formula, space group, method, result
NaMnVO4, #147, r2SCAN+U, E_f -2.27 eV atom⁻¹
ZrOs2Si2, I4/mmm, r²SCAN, V/N 15.8 Å³ per atom
Eu2ZrNb2O10, I41/a, r²SCAN, calculated E_g 0.73 eV
LiCo2F6, #1, r2SCAN+U, V/N 11.3 Å³ per atom